First-principles data

| crystal | space group | case | method | remark | result |
|---|---|---|---|---|---|
| gaseous TiH4 | - | name: titanium tetrahydride | ωB97M-V//ωB97X-D3(BJ) | - | change in the anion's energy on relaxing from the neutral's geometry -0.28 eV |
| the gas-phase dissociation Ru(iPrCp)2 → Ru(iPrCp) + iPrCp | - | - | B2GP-PLYP-D3(BJ)//ωB97X-D3(BJ) | not checked against measurements | bond dissociation energy at 0 K 6.38 eV |
| gaseous Ti(OMe)⁺ | - | triplet, cation of: methoxotitanium | r2SCAN-D4//ωB97X-D3(BJ) | the singlet is spin-contaminated, so the true gap is probably about twice this | electronic energy of the singlet relative to the triplet 0.46 eV |
| InGaZnO4 | P2/m | vacancy of Ga next to a vacancy of O, with its cations ordered, on the O site with 2 Ga + 2 Zn neighbours at a mean 1.99 Å, net spin 2 μB at charge +1 and 1 μB at charge 0 | HISS | one charge is never the lowest (negative U); from an extrapolated curve; such barriers missed their lab check, and real ones can be far lower | classical capture barrier from the configuration-coordinate curves (electron capture at charge +1) 0.27 eV; classical capture barrier from the configuration-coordinate curves (hole capture at charge 0) 0.01 eV |
| hydrogen-occupied oxygen vacancy (one H) in amorphous In2O3 | - | averaged over sites, E_F = CBM, ½O2 and ½H2 references | HISS | a learned potential made the glass; not checked against measurements | formation energy (charge +1) 3.01 eV |
| gas-phase dissociation SnH(NMe2)2 → SnH(NMe2) + NMe2 | - | - | PBE0-D3(BJ)//ωB97X-D3(BJ) | not checked against measurements | bond dissociation energy at 0 K 0.98 eV |
| (Ca, Hf)-codoped w-GaN with Ca on 8.33% and Hf on 8.33% of cation sites | - | (0001) growth plane, -2% biaxial strain, disorder represented by a single quasi-random Ga40Ca4Hf4N48 supercell | r2SCAN+rVV10 | - | volume per cation site 23.46 Å³; c/a ratio 1.658; mean internal parameter u 0.3752; mean in-plane stress (positive if tensile) -7.5 GPa |
| L12 YPt3 | Pm-3m | after r2SCAN structural relaxation | r2SCAN + spin-orbit coupling | - | ballistic conductance per area (across the (001) plane) 0.644 ×10¹⁵ S/m²; ballistic conductance per area (across the (110) plane) 0.670 ×10¹⁵ S/m²; ballistic conductance per area (across the (111) plane) 0.693 ×10¹⁵ S/m² |
| NH adlayer on the Sc/Si-terminated ScSi(010) surface (c < a < b) | - | simulation cell of 1.16 nm² in the surface plane | optB88-vdW//rev-vdW-DF2 | not checked against measurements; the surface itself rearranges; at best metastable in rev-vdW-DF2; may be far too high, as forms that rebuild the surface were set aside | mean formation energy per adsorbate (13.8 per nm², against NH3(g) and H2(g)) -0.51 eV |
| hydroxylated monoclinic ZrO2(-111), with 4.5 bridging OH per nm² | - | reaction OH* + CF3COOH → O2CCF3* + H2O (surface group's replacement), 1.33 nm² cell | HSE06-D3(BJ)//r2SCAN+rVV10 | not checked against measurements; a more strongly bound state lies off this path | adsorption energy before reaction (negative if bound) -1.29 eV |
| gas-phase dissociative electron attachment e⁻ + GeMe2Br → GeMeBr + CH3⁻ | - | - | ωB97M-V//ωB97X-D3(BJ) | not checked against measurements | thermochemical threshold energy at 0 K 1.62 eV |
| the gas-phase dissociation Si2 → Si + Si | - | parent molecule: disilicon | PBE0-D3(BJ)//ωB97X-D3(BJ) | not checked against measurements | bond dissociation energy at 0 K 3.34 eV |
| ligand exchange [Cu(H2O)6]²⁺ + C4H2O4²⁻ ⇄ [Cu(C4H2O4)(H2O)3]⁰ + 3 H2O in aqueous medium | - | ligand, in any protonation state: maleate | LC-ωPBE-D3(BJ)/SMD//B3LYP-D4 with no outer waters | the same calculation in ωB97M-V/SMD missed its lab check; the method's mean absolute error on like measurements is 8.8 log units | log10 of the binding constant at 25 °C 18.2 |
| amorphous SiBCN with 8% H (modelled as Si28B24N54C8H10) | - | one CH4 molecule, at one cell's lowest site, centred 2.84 Å from the nearest atom of the undisturbed glass, closest contact H to H 2.43 Å | r2SCAN+rVV10 | not checked against measurements; the glass is a bond-switching model; for the intact gas, which may also react with the glass | solution energy (from the free gas, negative if bound) -0.40 eV; zero-point correction to the solution energy 0.03 eV |
| O_i in an a-HfO2 stack with TiN(001) electrodes on both sides | - | at a depth of 3.2 Å into the electrode from interface 1, 8.6×10¹³ cm⁻² | PBEsol | one site in one model; only its sign was checked against measurements | shift of the electron barrier (positive if the effective work function rises) -0.01 eV |
| α-cristobalite SiO2(101) surface with 4.9 single silanol groups per nm² | - | O atom (in Cl3HHfInO2; bonded to H and In; accepting an H bond from O) of the adsorbed product of the step In-O-H* + HfCl4 → In-O-HfCl3* + HCl (earlier: InMe3 binds at O-H and loses Me as CH4, then H2O replaces the grafted group's Me with OH, releasing CH4 (twice)), adsorbed at an areal density of 0.61/nm² | r2SCAN on r2SCAN+rVV10 geometries | the product may have lower forms | Bader charge of O (ground state) -1.25 e; Bader charge of O (with the core hole, counting its charge) -0.74 e; adsorbate's gain of Bader electrons with the core hole (which overstates the charge transfer) 0.18 |
| cubic Al3Sc | Pm-3m | Au diffusion via vacancies, Al-site substitutional–vacancy pair, vacancy also on the Al site | r2SCAN | not checked against measurements | solute-vacancy binding energy (positive if they attract) -0.07 eV |
| intermediate species in the vapor-phase ligand exchange of AlCl3 with BH3 producing AlHCl2 and BH2Cl | - | singlet state, old and new bonds both present | ωB97M-V//ωB97X-D3(BJ) | not checked against measurements | enthalpy at 298 K relative to the separated reactants -76.5 kJ/mol |
| F on O's site in free-standing monolayer SnO | - | - | r2SCAN+rVV10 | - | most stable charge with Fermi level in mid gap 1 e |
| Si-I | - | Te on a lattice site (Te(Si)), defect charge of +2 | HSE06 (partly with r2SCAN force constants) + T-matrix | not checked against measurements | resonant phonon-scattering frequency 2.7 THz |
| molybdenite (MoS2) | P6_3/mmc | complex of W substituting for Mo and O substituting for S (W(Mo)–O(S)), 2H polytype, at the measured lattice, charge 0, Cs symmetry, local vibrational mode: the highest of 3 | PBEsol | - | harmonic wavenumber 545 cm-1 |
| a-In-Zn-O (cation ratio In:Zn = 2:1) | - | In atom (bonded to 6 O; 2.59 Å from the defect) at interstitial H (charge +1; as a hydroxyl; nearest metals In at 2.6 Å, In at 2.6 Å, Zn at 2.7 Å, Zn at 2.8 Å and Zn at 3.0 Å) | LAK on r2SCAN geometries | such values missed their lab check, which had only other elements; a learned potential made the glass; includes a lasting rearrangement of the glass; the sign means little, as η is near 1 | quadrupole coupling C_Q of ¹¹⁵In -155 MHz |
| MoOCp adsorbed on Mo(321) | - | - | rev-vdW-DF2 | - | shortest bond from adsorbate Mo to surface Mo 2.40 Å; shortest bond from adsorbate C to surface Mo 2.18 Å; shortest bond from adsorbate O to surface Mo 2.02 Å; Mo-C bond length within the adsorbate 2.55 Å; longest C-C bond length within the adsorbate 1.49 Å; Mo-O bond length within the adsorbate 2.09 Å |
| single Pd atom on freestanding monolayer 1H-MoSe2 with a V_Mo defect | - | relaxed adsorption geometry | r2SCAN+rVV10 | this method missed its lab check | distance from the sheet's mid-plane 0.20 Å |
| cyclo[C(CH2CH3)(SiH)CHCHCHCH]* ⟶ cyclo[C(CH2CH3)(Si)CHCHCHCH]* + H* on NiSi2(111) with Si termination | - | - | RPBE//rev-vdW-DF2 | - | activation barrier from the adsorbed reactant 0.79 eV |
| clean Ge(001)-(2×1) | - | reaction PH3(g) → PH2* + H* (dissociative adsorption; PH2 goes to the Ge atom and H to the Sn atom) at neighbouring atoms of two dimers in one row (bare Ge and bare Sn), 2.56 nm² slab cell | HSE06-D3(BJ)//r2SCAN+rVV10 | r2SCAN+rVV10 missed its lab check on barriers | activation barrier (from the adsorbed state) 0.95 eV; transition-state energy (relative to the separated reactants) -0.17 eV; reverse barrier 0.81 eV |
| one Sb atom on free-standing pristine monolayer 1T-PtS2 | - | where it lands, in a periodic sheet of 48 atoms | HSE06+rVV10 on r2SCAN+rVV10 geometries | - | highest filled level relative to the vacuum (on the atom's side) -5.82 eV; lowest empty level relative to the vacuum (on the atom's side) -4.78 eV |
| clean (110) surface of tungsten | - | (tert-butylimido)tris(dimethylamido)tantalum adsorbed on a full inhibitor layer of butanethiol (bound by BuSH → C4H9* + S* + ½ H2; 2.7 per nm²), lateral cell area: 1.48 nm² | transition-state theory on r2SCAN+rVV10 | not checked against measurements; with estimated vibrations | Arrhenius activation energy of molecular desorption (250 °C) 0.81 eV; log10 of the prefactor of molecular desorption in s⁻¹ (250 °C) 19.8; log10 of the rate constant of molecular desorption in s⁻¹ (150 °C) 10.2; log10 of the rate constant of molecular desorption in s⁻¹ (250 °C) 12.0 |
| a-In-Ga-O (cation ratio In:Ga = 3:1) | - | Ga atom (with a share of the trapped electrons; neighbours O at 1.85, 1.89 and 1.90 Å; nearest metal In at 2.50 Å; 2.46 Å from the defect) at interstitial H (charge -1; as a hydroxyl; nearest metals Ga at 2.5 Å, Ga at 2.5 Å, In at 2.5 Å, In at 2.6 Å and In at 2.7 Å) | LAK ΔSCF on r2SCAN geometries | not checked against measurements; a learned potential made the glass; metals trap two of the electrons, and in HSE06 such forms are almost never as stable as charge +1; without the cell's charged background, about 0.2 eV higher per unit of positive charge | core-level Ga 2p binding-energy shift (relative to its element's mean in the defect-free film) -0.20 eV |
| α-Al2O3 | - | complex of the O vacancy and F substituting for O (V(O)–F(O)), ground-state structure at each charge state q | DD-r2SCAN | the supercell may bias an open shell's anisotropy; not checked against measurements | lowest principal value of the elastic dipole (positive if it expands the crystal) (charge 0) -1.7 eV; middle principal value of the elastic dipole (positive if it expands the crystal) (charge 0) 3.4 eV; highest principal value of the elastic dipole (positive if it expands the crystal) (charge 0) 17.0 eV |
| orthorhombic (Pca2_1) Hf0.5Zr0.5O2(111) ferroelectric capacitor with Ru(0001) electrodes at zero bias | - | 6 cation layers, ordered alloy, hcp Ru strained to match the film, abrupt interfaces, single domain, P referenced to cubic fluorite, 1/2 extra F per outermost cation at the top interface, P pointing toward that interface | LDA on r2SCAN+rVV10 geometries | not checked against measurements | out-of-plane electric field in the film (negative if it opposes the polarization) 1.5 MV/cm |
| a-In–Ga–Zn–O with cation ratio In:Ga:Zn = 4:2:3 | - | O atom (bonded to 3 In and 1 Zn; 2.98 Å from the defect) at an O vacancy holding one H (charge +1; as H on metal; the missing O was bonded to 3 In; nearest metals In at 2.1 Å, In at 2.2 Å, In at 2.4 Å, In at 3.1 Å and In at 3.2 Å) | r2SCAN | such values missed their lab check; a learned potential made the glass; the sign means little, as η is near 1 | quadrupole coupling C_Q of ¹⁷O 2.52 MHz; field-gradient asymmetry η 0.96 |